Y4Pd3Al16 in P4/mmm, #123 | DFT (r2SCAN) | imaginary part of the interband dielectric function at 0.5 eV 34 | imaginary part of the interband dielectric function at 0.75 eV 34 | imaginary part of the interband dielectric function at 1 eV 35 | imaginary part of the interband dielectric function at 1.25 eV 29 | imaginary part of the interband dielectric function at 1.5 eV 28 | imaginary part of the interband dielectric function at 2 eV 27
HgCl2·H2O in Cmc2_1, #36 | r²SCAN+rVV10 | electron effective mass along c 0.43 m₀ | conduction-band effective mass along a 0.46 m₀ | electron effective mass along the b axis 0.62 m₀
Y2MnCrO6 in P21/c | r²SCAN+U | effective mass of holes in the b direction 1.7 m₀ | hole effective mass along [100] 2.2 m₀
La3GeTe2 in C2/c, #15 | r²SCAN+rVV10 | germanium electric field gradient (V_zz) -2.02 ×10²¹ V/m² | η of the EFG at Ge 0.00 | modulus of the germanium nuclear quadrupole coupling e²Qq/h 9.56 MHz | highest pure quadrupole resonance frequency of germanium 1.59 MHz
Sc2Ni9Cu in P4/mmm, #123 | DFT (r2SCAN) | absorption cross section per unit volume of a small sphere in water from 400 to 700 nm 14 μm²/μm³ | absorption cross section per unit volume of a small sphere in water from 700 to 1350 nm 3.9 μm²/μm³
Rb3LaTb2Se6 in C2/m | r²SCAN+rVV10 | electron effective mass along the b axis 0.51 m₀ | electron effective mass at 4° from the a axis 0.53 m₀ | m_e* (4° from c*) 0.69 m₀
CaLa2Sn2 in P4/mbm | DFT (r2SCAN) (remark: metallic, and in good metals electrons carry most of the heat) | bulk-to-shear modulus ratio 1.38 | speed of sound (longitudinal) 4.23 km/s | S-wave velocity V_S 2.57 km/s | v_m 2.84 km/s | Debye temp. 264 K | κ_min 0.51 W/m·K
Nb2Cr3B4 in P2_1/c, #14 | DFT (r2SCAN) | Nb 4d PDOS at E_F (states/eV/Nb atom) 0.39 | Cr 3d PDOS at E_F (states/eV/Cr atom) 1.07 | B 2p PDOS at E_F (states/eV/B atom) 0.070